Crystal & System & Theory & Result \\
\hline
Ge-I & Se on a lattice site, at the measured lattice, charge +2, atom: Ge with 3 Ge at 2.45 Å and 1 Se at 2.60 Å, 2.6 Å from the defect & r2SCAN & ground-state Bader charge of Ge 0.17 e \\
hexagonal GeO2 & Ge vacancy defect, charge -4, atom: Ge with 5 O at 1.78 to 1.92 Å and 1 Ge at 2.69 Å, 1.9 Å from the defect & r2SCAN & ground-state Bader charge of Ge 2.49 e; defect-induced change in the Bader charge on germanium -0.03 e \\